| formula | symmetry | functional | remark | E_mix (ref. ScAuAl and ScAgAl, both P6̄2c) [meV atom⁻¹] |
|---|---|---|---|---|
| Sc-Ag-Au-Al compound Sc₃AgAu₂Al₃ | P31c | rMS-RPBEl | doubtful: it includes the strain energy of another functional's geometry | 5.469 |